- bare Ta(110), surface Ta atom (bonded to 10 Ta, and to O and C of the adsorbate; 0.1 Å above the adsorbate-free surface's top heavy atom; one of 5 alike) beside reacted W(CO)6 (split into C5O5W (on Ta) and CO (on Ta)), coverage 0.81 per nm²: PBEsol ΔSCF on r²SCAN+rVV10 geometries (remark: its lab check passed, but had no case like this; other products may be lower) Ta 4f7/2 core-level binding energy (CLBE, Fermi-level reference, aligned to one measured peak) 22.26 eV, Ta 4f7/2 relative binding energy (substrate line set to zero) 0.69 eV